crystal  system  functional  remark  ³¹P Fermi contact hyperfine constant [MHz]  dipolar ³¹P hyperfine coupling T (A∥ = A<sub>iso</sub> + 2T) [MHz]
GaP  Ga vacancy defect (VGa), charge -1, spin 1, about C3v symmetry, nucleus: P with 3 Ga at 2.34 to 2.36 Å, with the most spin, mean of 3 alike  DD-PBE0 on HSE06 geometries  the isotropic part lacks core polarization  210  69.2